First-principles data

## melt-quenched amorphous (Al₂O₃)₀.₇₇(TiO₂)₀.₂₃
r2SCAN+rVV10 results
remark: a learned potential made the glass
300 K min. thermal conductivity (Cahill-Pohl): 1.4 W/m-K
high-temperature k_min from the Cahill model: 1.9 W/m-K
longitudinal acoustic (LA) sound velocity v_LA: 7.89 km s⁻¹
transverse sound velocity v_t: 4.31 km s⁻¹

## amorphous Ge84Al16 oxide
r2SCAN+rVV10 results
remark: a learned potential made the glass
300 K min. thermal conductivity (Cahill-Pohl): 0.76 W/m-K
high-temperature k_min from the Cahill model: 0.82 W/m-K
longitudinal acoustic (LA) sound velocity v_LA: 4.15 km s⁻¹
transverse sound velocity v_t: 2.41 km s⁻¹

## melt-quenched amorphous (HfO₂)₀.₈₅₇(Nb₂O₅)₀.₁₄₃
r2SCAN+rVV10 results
remark: a learned potential made the glass
300 K min. thermal conductivity (Cahill-Pohl): 0.93 W/m-K
high-temperature k_min from the Cahill model: 1.0 W/m-K
longitudinal acoustic (LA) sound velocity v_LA: 4.80 km s⁻¹
transverse sound velocity v_t: 2.50 km s⁻¹

## melt-quenched amorphous Si₇₁H₂₉ (at.%, 2.056 g/cc)
r2SCAN+rVV10 results
remark: a learned potential made the glass
300 K min. thermal conductivity (Cahill-Pohl): 1.1 W/m-K
high-temperature k_min from the Cahill model: 1.3 W/m-K
longitudinal acoustic (LA) sound velocity v_LA: 6.78 km s⁻¹
transverse sound velocity v_t: 3.85 km s⁻¹

## amorphous Hf80Mg12Sr8 oxynitride with 6% N
r2SCAN+rVV10 results
remark: a learned potential made the glass
300 K min. thermal conductivity (Cahill-Pohl): 0.91 W/m-K
high-temperature k_min from the Cahill model: 1.0 W/m-K
longitudinal acoustic (LA) sound velocity v_LA: 4.83 km s⁻¹
transverse sound velocity v_t: 2.50 km s⁻¹

## amorphous As15Te33S26Se26
r2SCAN+rVV10 results
remark: a learned potential made the glass; its conductivities tend to be high
300 K min. thermal conductivity (Cahill-Pohl): 0.25 W/m-K
high-temperature k_min from the Cahill model: 0.26 W/m-K
longitudinal acoustic (LA) sound velocity v_LA: 2.19 km s⁻¹
transverse sound velocity v_t: 1.17 km s⁻¹

## melt-quenched amorphous (Y₂O₃)₀.₃₈₃(HfO₂)₀.₄₃₈(Ta₂O₅)₀.₁₈
r2SCAN+rVV10 results
remark: a learned potential made the glass
300 K min. thermal conductivity (Cahill-Pohl): 0.89 W/m-K
high-temperature k_min from the Cahill model: 0.99 W/m-K
longitudinal acoustic (LA) sound velocity v_LA: 4.89 km s⁻¹
transverse sound velocity v_t: 2.52 km s⁻¹

## melt-quenched amorphous (Ga₂O₃)₀.₃₀₁(SnO₂)₀.₄₉₆(In₂O₃)₀.₂₀₃
r2SCAN+rVV10 results
remark: a learned potential made the glass
300 K min. thermal conductivity (Cahill-Pohl): 0.99 W/m-K
high-temperature k_min from the Cahill model: 1.1 W/m-K
longitudinal acoustic (LA) sound velocity v_LA: 5.36 km s⁻¹
transverse sound velocity v_t: 2.77 km s⁻¹

## amorphous Sb42Ge23Te35
r2SCAN+rVV10 results
remark: a learned potential made the glass; its conductivities tend to be high
300 K min. thermal conductivity (Cahill-Pohl): 0.29 W/m-K
high-temperature k_min from the Cahill model: 0.29 W/m-K
longitudinal acoustic (LA) sound velocity v_LA: 2.51 km s⁻¹
transverse sound velocity v_t: 1.39 km s⁻¹

## melt-quenched amorphous (TiO₂)₀.₆₅(ZrO₂)₀.₃₅
r2SCAN+rVV10 results
remark: a learned potential made the glass
300 K min. thermal conductivity (Cahill-Pohl): 1.2 W/m-K
high-temperature k_min from the Cahill model: 1.4 W/m-K
longitudinal acoustic (LA) sound velocity v_LA: 6.38 km s⁻¹
transverse sound velocity v_t: 3.29 km s⁻¹

## melt-quenched amorphous (Al₂O₃)₀.₆₆(Ta₂O₅)₀.₂₂₆(TiO₂)₀.₁₁₃
r2SCAN+rVV10 results
remark: a learned potential made the glass
300 K min. thermal conductivity (Cahill-Pohl): 1.2 W/m-K
high-temperature k_min from the Cahill model: 1.4 W/m-K
longitudinal acoustic (LA) sound velocity v_LA: 6.00 km s⁻¹
transverse sound velocity v_t: 3.28 km s⁻¹

## melt-quenched amorphous (Ta₂O₅)₀.₃₄₂(TiO₂)₀.₆₅₈
r2SCAN+rVV10 results
remark: a learned potential made the glass
300 K min. thermal conductivity (Cahill-Pohl): 0.91 W/m-K
high-temperature k_min from the Cahill model: 1.0 W/m-K
longitudinal acoustic (LA) sound velocity v_LA: 4.72 km s⁻¹
transverse sound velocity v_t: 2.56 km s⁻¹

## melt-quenched amorphous Ge₃₉Sb₂₃S₃₈
r2SCAN+rVV10 results
remark: a learned potential made the glass; its conductivities tend to be high
300 K min. thermal conductivity (Cahill-Pohl): 0.42 W/m-K
high-temperature k_min from the Cahill model: 0.43 W/m-K
longitudinal acoustic (LA) sound velocity v_LA: 3.19 km s⁻¹
transverse sound velocity v_t: 1.80 km s⁻¹

## melt-quenched amorphous (HfO₂)₀.₇₆₅(La₂O₃)₀.₂₃₅
r2SCAN+rVV10 results
remark: a learned potential made the glass
300 K min. thermal conductivity (Cahill-Pohl): 0.79 W/m-K
high-temperature k_min from the Cahill model: 0.85 W/m-K
longitudinal acoustic (LA) sound velocity v_LA: 4.42 km s⁻¹
transverse sound velocity v_t: 2.26 km s⁻¹

## melt-quenched amorphous Ge₃₁As₂₅Sb₁₃Te₃₁
r2SCAN+rVV10 results
remark: a learned potential made the glass; its conductivities tend to be high
300 K min. thermal conductivity (Cahill-Pohl): 0.33 W/m-K
high-temperature k_min from the Cahill model: 0.34 W/m-K
longitudinal acoustic (LA) sound velocity v_LA: 2.75 km s⁻¹
transverse sound velocity v_t: 1.53 km s⁻¹

## melt-quenched amorphous (SiO₂)₀.₈₅(TiO₂)₀.₁₅
r2SCAN+rVV10 results
remark: a learned potential made the glass
300 K min. thermal conductivity (Cahill-Pohl): 0.97 W/m-K
high-temperature k_min from the Cahill model: 1.1 W/m-K
longitudinal acoustic (LA) sound velocity v_LA: 5.51 km s⁻¹
transverse sound velocity v_t: 3.24 km s⁻¹